Simulation summary

1. BiSb3Te6, 2D form: CHGNet 0.3.0 (machine-learned potential) mixing energy relative to isostructural Sb2Te3 and Bi2Te3 sheets -10.42 meV atom⁻¹